1. LuYSi2O7 (C2, no. 5), uniaxial strain ∥ [010]: +2.25%, transverse dimensions constant: MACE-MPA-0 (machine-learned potential) strain energy 4.068 meV per atom, uniaxial stress (tension positive) 4.413 GPa